Calculated properties

Q: What does r2SCAN meta-GGA give for MgCd2Ga (Cmcm) (remark: doubtful: it relaxed to a cell whose proportions differ from the given one's by over 8%)?
A: The density of electronic states g(E) within roughly 0.4 eV on either side of the Fermi level is 0.252 states/eV per atom and the mixing energy relative to Mg$_{3}$Ga and Cd$_{3}$Ga in the Cmcm structure is -39.38 meV atom⁻¹.

Q: What does r2SCAN meta-GGA give for neutral interstitial Li ($\mathrm{Li_{i}}$) in GdSF (gadolinium fluorosulfide) (P4/nmm) (24-atom simulation cell) (remark: doubtful)?
A: The net spin magnetic moment per cell is 55.81 Bohr magnetons and the largest on-site spin moment is 6.944 Bohr magnetons.

Q: What does HSE06 hybrid DFT give for TiV$_{5}$ (C2/m)?
A: The density of electronic states g(E) within roughly 0.2 eV on either side of the Fermi level is 1.205 states/eV per atom.

Task: estimate the HSE12s result for Ti2NiB2 (P4/mbm).
Answer: density of electronic states g(E) within roughly 0.4 eV on either side of the Fermi level 0.338 states/eV per atom

Task: estimate the r2SCAN meta-GGA result for a Hf-on-Nb substitution ($\mathrm{Hf_{Nb}}$) in Heusler NbNi$_{2}$Ga (substitution level 1/8).
Answer: substitutional energy -0.86 eV

Task: estimate the HLE17 result for Nb$_{4}$Co$_{3}$RuAl$_{2}$ (C2).
Answer: density of electronic states g(E) within roughly 0.4 eV on either side of the Fermi level 1.002 states/eV per atom

Task: estimate the r2SCAN meta-GGA result for a neutral C vacancy ($\mathrm{V_{C}}$) (next to 4 Al and 2 Hf) in HfAlC$_{2}$ (P4/mmm) (32-atom simulation cell).
Answer: density of electronic states g(E) within roughly 0.4 eV on either side of the Fermi level 0.347 states/eV per atom

Q: What does r2SCAN meta-GGA give for the (001) facet of CoNi$_{2}$ (Immm) (t$_{film}$ = 11.0 Å) (remark: doubtful: it includes the strain energy of another functional's geometry)?
A: The surface formation energy is 2.54 J/m2.

Q: What does DFT (PBEsol) give for the (001) facet of SiSn (Fmmm) (hydrogen-terminated film, 11.0 Å thick)?
A: The work function φ is 4.03 eV.

Task: estimate the r2SCAN meta-GGA result for a neutral Ta-on-Nb antisite ($\mathrm{Ta_{Nb}}$) (6-fold site) in TaNbN$_{2}$ (P321) (36-atom simulation cell).
Answer: average nearest-neighbor outward relaxation at the defect site -0.013 angstrom and maximum host-atom displacement 0.013 angstrom

Q: What does PET-MAD-S 1.6+D3(BJ) (machine-learned potential) give for Li$_{2}$BaSrSb$_{2}$ (P$\bar{3}$m1)?
A: The G$_{VRH}$ is 25.64 GPa, the E$_{VRH}$ is 61.34 GPa, the stiffness matrix element C11 is 76.95 GPa, the stiffness matrix element C12 is 13.79 GPa, the stiffness matrix element C13 is 21.71 GPa and the stiffness matrix element C33 is 42.58 GPa.

Task: estimate the HSE06+D3(BJ) result for a P-on-S substitution ($\mathrm{P_{S}}$) (next to 1 Mo and 2 Ti) in TiMo$_{2}$S$_{3}$Se$_{3}$ (Cm) (substitution level 1/9) (remark: doubtful: it includes the strain energy of another functional's geometry).
Answer: substitutional energy 2.31 eV

Task: estimate the HISS result for a (100)-cut slab of Mg$_{2}$LaSnGe (slab thickness of about 9 Å).
Answer: calculated E$_{gap}$ 0.00 eV

Q: What does HSE06 hybrid DFT give for an Au-on-Ag substitution ($\mathrm{Au_{Ag}}$) (site 2 of 3) in Co$_{5}$Ag$_{3}$ (P3m1) (16.7% Au doping) (remark: doubtful: the cells may be in different spin or electronic states, so their differences needn't come from the stated change)?
A: The density of electronic states g(E) within roughly 0.4 eV on either side of the Fermi level is 0.309 states/eV per atom, the spin polarization ratio near the Fermi energy is -26.54 %, the net spin magnetic moment per cell is 20.6 Bohr magnetons and the largest on-site spin moment is 2.288 Bohr magnetons.

Q: What does r2SCAN meta-GGA give for a neutral Pd-on-Li antisite ($\mathrm{Pd_{Li}}$) in LiPd$_{2}$ (Fd$\bar{3}$m) (24-atom simulation cell)?
A: The average nearest-neighbor outward relaxation at the defect site is -0.036 angstrom and the maximum host-atom displacement is 0.106 angstrom.

Q: What does MACE-MPA-0+D3(BJ) (machine-learned potential) give for a Si-on-Se substitution ($\mathrm{Si_{Se}}$) in wurtzite cadmium selenide (P6$_{3}$mc) (substitution level 1/18)?
A: The substitutional energy is 3.14 eV.